DFT results

Task: estimate the r²SCAN result for an O atom (bonded to 2 In and 1 Ga; 3.77 Å from the defect) at an O vacancy (charge +2; the missing O was bonded to 1 Ga and 2 Zn; nearest metals Zn at 1.9 Å, Zn at 2.0 Å, Ga at 2.2 Å, Zn at 3.3 Å and Ga at 3.5 Å) in reduced-density amorphous InGaZnO4 (ρ = 5.24 g cm⁻³) (remark: such values missed their lab check; a learned potential made the glass; the sign means little, as η is near 1).
Answer: oxygen-17 quadrupolar coupling C_Q -3.63 MHz and electric-field-gradient (EFG) asymmetry η 0.96